First-principles data

- CdPbSnTe3 (space group P1), neutral Pb_Te defect (next to 3 Cd, 2 Pb and 1 Sn), 36-atom cell, chemical potentials of the pure elements: optB86b-vdW (remark: doubtful: it includes the strain energy of another functional's geometry) ΔEf 1.52 eV
- NiYZn11 (space group P-1), neutral Ni_Zn defect (next to 10 Zn), 26-atom cell, chemical potentials of the pure elements: GGA-PBEsol ΔEf -0.47 eV
- Y2CrMnO6 (space group P21/c), neutral Y vacancy, 40-atom cell, from the pure elements: r²SCAN (remark: not the ground state) ΔEf 8.50 eV
- Ca2CuMg2P3 (space group P63/mmc), neutral Mg_Cu defect, 48-atom cell, chemical potentials of the pure elements: GGA-PBEsol ΔEf 0.80 eV